Compound, Space group, System, Method, Remark, Result
InZnSr₆, #139, -, r2SCAN meta-GGA, -, density of states at the Fermi energy 0.52 per eV per atom; bare Sommerfeld coefficient 9.76 mJ/(mol K²)
Zn₂AuMg₈, #12, -, r2SCAN meta-GGA, -, electric field gradient V_zz at Au -8.06 ×10²¹ V/m²; asymmetry parameter of the electric field gradient at Au 0.63; Au quadrupolar coupling magnitude 107 MHz; highest NQR transition frequency for Au 56.7 MHz
Pt₆CrTa, #123, -, r²SCAN + SOC, -, orbital magnetic moment of tantalum with spins along c -0.041 Bohr magnetons; Ta orbital moment for magnetization along the a axis -0.030 Bohr magnetons; Cr orbital moment for magnetization along the a axis 0.060 Bohr magnetons
GaInNiF₆, #149, -, r²SCAN+U, -, square root of the c-axis mean-square displacement (MSD) of F at 298 K 0.153 Å; rms thermal displacement of F atoms normal to the c axis at 298 K 0.130 Å
diniobium pentoxide (Nb₂O₅), #19, -, r2SCAN meta-GGA, -, root-mean-square displacement of Nb along one axis at 0 K 0.035 Å; root-mean-square displacement of O along one axis at 0 K 0.060 Å
Nb₃IrRb₂O₁₂, #166, -, r2SCAN meta-GGA, -, spin-wave exchange stiffness D 250 meV Å²; A_exch 0.71 pJ/m
RbPt(SO4)2, P-1, -, r2SCAN meta-GGA, -, root-mean-square displacement of Rb along one axis at 0 K 0.055 Å; root-mean-square displacement of Pt along one axis at 0 K 0.034 Å; root-mean-square displacement of S along one axis at 0 K 0.046 Å; root-mean-square displacement of O along one axis at 0 K 0.064 Å
LaTi₀.₈₇₅Ga₀.₁₂₅O₃, #62, random solid solution, r²SCAN+U, -, net spin magnetization 0.00 μ_B/atom; excess volume relative to Vegard's law 0.1 %
GaGeAsSe, #156, -, r²SCAN+rVV10, -, root-mean-square displacement of Ga along one axis at 0 K 0.045 Å; root-mean-square displacement of Ge along one axis at 0 K 0.043 Å; root-mean-square displacement of As along one axis at 0 K 0.044 Å; root-mean-square displacement of Se along one axis at 0 K 0.044 Å
CaY3Mg4, P4/mmm, -, r2SCAN meta-GGA, -, universal elastic anisotropy index 1.7
SnTi₃O₇, #11, "Vac_O center, site 2e at 0.34 0.25 0.45", DD-RSH-CAM, "further charges may be stable; By its imaginary polar vibration the perfect crystal would distort at 0 K, and these numbers are for the undistorted form", (2+/0) level relative to the valence band maximum 2.33 eV; (2+/0) level's depth below the conduction band minimum 0.77 eV
RaGd2F8, C2/m, -, r²SCAN + SOC, -, magnetic anisotropy energy density 0.091 MJ/m³; magnetic anisotropy energy (MAE) 0.047 meV per magnetic atom
K5V3Br12, P-62m, -, r2SCAN meta-GGA, -, energy span of the magnon dispersion 36 meV; spin-wave exchange stiffness D 17 meV Å²; A_exch 0.09 pJ/m
beta-trilithium antimonide, -, -, r2SCAN meta-GGA, -, hole effective mass including the polaron correction 0.43 m₀
AuBiSb, C2, 197Au Mössbauer spectrum, r²SCAN+rVV10, -, Mössbauer quadrupole splitting of gold 2.74 mm/s; electric field gradient V_zz at Au 25.8 ×10²¹ V/m²; asymmetry parameter of the electric field gradient at Au 0.11
Ir₃MnRb₂O₁₂, #166, 193Ir Mössbauer spectroscopy, r2SCAN meta-GGA, -, Mössbauer quadrupole splitting of iridium -2.71 mm/s; electric field gradient V_zz at Ir -17.5 ×10²¹ V/m²; asymmetry parameter of the electric field gradient at Ir 0.07